{"formula": "rubidium manganese iodide (RbMnI3)", "sg": "No. 194", "case": "Co replacing Mn, 1 out of 6", "xc": "PBE0", "calculated electronic gap between occupied and empty levels [eV]": 3.618, "total spin magnetic moment of the cell [μ_B]": 2, "largest atomic spin magnetic moment [μ_B]": 4.528}
{"formula": "ordered Ge0.6875Si0.3125", "sg": "No. 8", "case": "neutral Si monovacancy (site 3 of 5), 48-site supercell", "xc": "HSE06", "remark": "doubtful: the moment doesn't fit the electron count, so bands are partly filled on this k-mesh", "calculated electronic gap between occupied and empty levels [eV]": 0.000, "total spin magnetic moment of the cell [μ_B]": 1, "largest atomic spin magnetic moment [μ_B]": 0.146}
{"formula": "ordered Ga0.8Al0.2As0.2Sb0.8", "sg": "No. 8", "case": "neutral antisite Sb on the Ga sublattice (site 2 of 4), 30-site supercell", "xc": "LDA", "remark": "doubtful: the k-points may have missed a band edge, or a crossing of bands", "calculated electronic gap between occupied and empty levels [eV]": 0.034}
{"formula": "ordered Hg0.5Zn0.5Te", "sg": "No. 21", "case": "neutral interstitial Te, 24-site supercell", "xc": "HSE06", "remark": "doubtful: the cell may not be fully relaxed", "calculated electronic gap between occupied and empty levels [eV]": 0.166}
{"formula": "manganese mercury sulfide (MnHg15S16)", "sg": "No. 217", "xc": "PBEsol", "calculated electronic gap between occupied and empty levels [eV]": 0.000}
{"formula": "ordered BeGe0.5Si0.5P2", "sg": "No. 82", "case": "Sn replacing P, 1 out of 16", "xc": "OFR2", "calculated electronic gap between occupied and empty levels [eV]": 0.000}
{"formula": "platinum selenide (PtSe2)", "sg": "No. 166", "case": "W replacing Pt, 1 out of 8", "xc": "r²SCAN+rVV10", "remark": "doubtful: a missing or small moment may come from starting with too little spin, or none", "calculated electronic gap between occupied and empty levels [eV]": 0.000}
{"formula": "In6P5As", "sg": "No. 6", "case": "neutral P monovacancy (site 5 of 5), 24-site supercell", "xc": "LDA", "calculated electronic gap between occupied and empty levels [eV]": 0.000}